{"formula": "TiSiC2", "sg": "P-4m2", "case": "(100) surface, 11.1 Å film", "xc": "HSE06", "theoretical VBM–CBM gap [eV]": 1.11}
{"formula": "(11-20) hexagonal Bi1 N2 Sn1 Ti4 surface", "sg": "P-6m2", "case": "4.8 Å slab", "xc": "r2SCAN", "nearest-neighbor distance averaged over all atoms [angstrom]": 2.218, "height difference between the highest and lowest nuclei in the film [angstrom]": 4.403, "shortest interatomic distance [angstrom]": 1.966}
{"formula": "Ti4Nb3VN8", "sg": "Cm", "case": "Zr substituting for Ti (site 3 of 4), 1 in 12", "xc": "PBEsol", "substitution energy E_sub [eV]": 0.31}
{"formula": "tetragonal Au1 Ga2 Mn1 Rh4", "sg": "P4/mmm", "case": "neutral V_Au, 32 atoms/cell", "xc": "PBEsol", "mean outward displacement of first-shell atoms from the defect site [angstrom]": -0.055, "maximum displacement of a host atom from its unrelaxed position [angstrom]": 0.123}